DFT results

low-density non-crystalline InGaZnO$_{4}$ (mass density 5.53 g/cm³), O atom (bonded to 2 Ga and 1 Zn; to 1 In and 2 Ga without the defect; 3.92 Å from the defect) at interstitial H (charge -1; as a hydroxyl; nearest metals In at 2.6 Å, Ga at 2.6 Å, Ga at 3.1 Å, In at 3.3 Å and Ga at 3.4 Å)
functional: HSE06 on r2SCAN geometries
remark: such values missed their lab check; a learned potential made the glass; metals trap two of the electrons, and in HSE06 such forms are almost never as stable as charge +1
nuclear quadrupole coupling constant C_Q of ¹⁷O: 4.89 MHz